| crystal | functional | Sc-O distance to the leaving ligand in the reactant [Å] | total Wiberg-Mayer bond order to the leaving ligand | relaxed force constant of the bond that breaks [N/m] | Bader charge on the leaving ligand in the reactant [e] | electronic dissociation energy to unrelaxed fragments [kJ/mol] |
|---|---|---|---|---|---|---|
| gas-phase reaction Sc(OH)3 → Sc(OH)2 + OH | PBE0-D3(BJ) | 1.875 | 0.91 | 297 | -0.71 | 527 |
| gas-phase reaction Sc(OiPr)3 → Sc(OiPr)2 + OiPr | PBE0-D3(BJ) | 1.874 | 0.89 | 338 | -0.70 | 477 |
| the gas-phase reaction Sc(OtBu)3 → Sc(OtBu)2 + OtBu | PBE0-D3(BJ) | 1.871 | 0.89 | 344 | -0.70 | 482 |